compound; case; functional; remark; result
(101) face of alpha-cristobalite SiO2 carrying 4.9 hydroxyls per square nanometre as single silanols; "Zn atom (in CH2Zn; bonded to C, and to O of the surface) of the adsorbed product of the step O-ZnMe* + H → O-Zn(CH2)* + H2 (earlier: ZnMe2 binds at O-H and loses Me as CH4), surface concentration Γ = 0.61 nm⁻²"; HSE06 ΔSCF on r²SCAN+rVV10 geometries; "not checked against measurements; the product may have lower forms"; core-level Zn 2p3/2 binding-energy shift (relative to Zn bonded to 2 C in gaseous ZnMe2) -0.13 eV
(100)-oriented Si0.5Ge0.5 with a bare surface (tilted dimers, p(2×2) superstructure); Zn atom (bonded to 2 C, and to Ge of the surface) of intact adsorbed ZnEt2, surface concentration Γ = 0.82 nm⁻²; r²SCAN ΔSCF on r²SCAN+rVV10 geometries; "not checked against measurements; one random arrangement of the alloy; at best metastable, as a reacted form is lower"; "core-level Zn 2p3/2 binding-energy shift (relative to Zn bonded to 2 C in gaseous ZnEt2) -2.13 eV; initial-state part of the Zn 2p3/2 shift (relative to Zn bonded to 2 C in gaseous ZnEt2) 0.06 eV; final-state (screening) part of the Zn 2p3/2 shift (relative to Zn bonded to 2 C in gaseous ZnEt2) -2.19 eV"
hydroxylated wurtzite ZnO(0001) (5.6 bridging OH/nm²); "surface Zn atom (bonded to 4 O; 1.3 Å below the adsorbate-free surface's top heavy atom; one of 3 alike) beside intact adsorbed SiHCl3, surface concentration Γ = 0.92 nm⁻²"; PBEsol ΔSCF on r²SCAN+rVV10 geometries; "its lab check passed, but had no case like this; the slab has an unscreened polarization field; the slab's own field lowers the top's lines by roughly 0.2 eV against the substrate's; at best metastable, as a reacted form is lower; a bond of the surface opens"; core-level Zn 2p3/2 binding-energy shift (relative to the substrate's own line) 0.54 eV
uncovered (0001) face of ruthenium; Zn atom (bonded to 2 C, and to 2 Ru of the surface) of intact adsorbed ZnMe2, surface concentration Γ = 0.99 nm⁻²; r²SCAN ΔSCF on r²SCAN+rVV10 geometries; "not checked against measurements; at best metastable, as a reacted form is lower"; "core-level Zn 2p3/2 binding-energy shift (relative to Zn bonded to 2 C in gaseous ZnMe2, after adding the adsorbate-free surface's work function) -2.24 eV; initial-state part of the Zn 2p3/2 shift (relative to Zn bonded to 2 C in gaseous ZnMe2, after adding the adsorbate-free surface's work function) 1.18 eV; final-state (screening) part of the Zn 2p3/2 shift (relative to Zn bonded to 2 C in gaseous ZnMe2, after adding the adsorbate-free surface's work function) -3.42 eV"
amorphous InGaZnO4 with a surface OH density of 6.9 nm⁻²; "surface Zn atom (bonded to 4 O; 2.6 Å below the adsorbate-free surface's top heavy atom) beside the adsorbed product of the step O-GaEt2* + H2O → O-GaEt(OH)* + C2H6 (earlier: GaEt3 binds at O-H and loses Et as C2H6), surface concentration Γ = 0.86 nm⁻²"; PBEsol ΔSCF on r²SCAN+rVV10 geometries; "its lab check passed, but had no case like this; one small patch, and a learned potential made the glass; the surface is metastable, as it has a lower form; the product may have lower forms"; core-level Zn 2p3/2 binding-energy shift (relative to the substrate's own line) 0.34 eV